Simulation summary

Crystal, Space group, Case, Method, Lowest zone-center optical phonon frequency (negative if imaginary) [cm^-1]
Mn3RhN, Pm-3m, -, r2SCAN meta-GGA, -169.2
BiAlPAs, P3m1, at the lattice parameters of InAlPAs, DFT (PBE), -41.90